Calculated properties

Calculations on the point defect V_Mg[0] in MgPd2Cu (P4/mmm) (32-atom simulation cell) with DFT-HSE06 yield a density of states within about 0.4 eV of the Fermi level of 0.174 states/eV per atom.

With DFT-PBEsol, we obtain for the (100) face of Y2Zn2Al (P4/mbm) (6.9 Å thick layer) a work function of 2.98 eV.

With DFT-r2SCAN, we obtain for Hf4Ti4Ni3Pd (Pm) a density of 9.713 g/cm³, a mean distance to the nearest neighbour of 2.484 Å, a lattice constant a of 6.426 Å, a lattice constant b of 4.249 Å, a lattice constant c of 7.438 Å and a β of the conventional cell of 90.23 °.

Calculations on the (11-20) face of Pt2CuZn (R-3m) (8.3 Å thick layer) with v2-sregTM yield a calculated band gap of 0.00 eV.